chalcopyrite zinc tin diarsenide (110) surface, 6.2 Å thin film by PW91 → electron affinity 4.74 eV